Computed values

Formula; Symmetry; System; Functional; Remark; Result
monoclinic MoN3Ti2Zr6; C2/m, monoclinic; -; SOGGA11; -; calculated band gap 0.00 eV
Ta2Ru3Al; Cmmm; -; PBEsol; -; volume 14.7 Å³ per atom
orthorhombic CdCu2Ti6; Fmmm, orthorhombic; -; r2SCAN; doubtful: the cell and its end members may not have kept one structure; energy of mixing from Ti2Cd and Ti2Cu in the I4/mmm structure 50.97 meV/atom
orthorhombic CGe3Si2Sn2; Amm2, orthorhombic; uniaxially strained by -1.5% along [001]; r2SCAN; -; "lattice constant a 3.874 Å; lattice constant b 7.965 Å; lattice constant c 11.10 Å; density 5.078 g/cm³; mean distance to the nearest neighbour 2.280 Å; shortest distance from Ge to its first shell of neighbours 2.340 Å"